r2SCAN meta-GGA predicts that Co$_{6}$Sn$_{2}$N (Fm-3m) has a magnetization M of 0.53 μ_B/atom.

r2SCAN meta-GGA gives HfMoO$_{5}$ (Pnma) a magnetization M of 0.00 μ_B/atom.

r2SCAN meta-GGA predicts that ScInB (R-3m) has a magnetization M of 0.00 μ_B/atom.

r2SCAN+rVV10 gives KScSeS (R3m) a magnetization M of 0.00 μ_B/atom.

r2SCAN+rVV10 gives CaPbMgTe$_{3}$ (P3m1) a magnetization M of 0.00 μ_B/atom.

r2SCAN+U predicts that LaNiO$_{2}$(O$_{2}$) (P-1) has a magnetization M of 0.00 μ_B/atom.

r2SCAN+rVV10 predicts that Cs$_{2}$Te$_{2}$ (Cmmm) has a magnetization M of 0.00 μ_B/atom.

HSE06 hybrid DFT gives YAs (F-43m) a magnetization M of 0.00 μ_B/atom.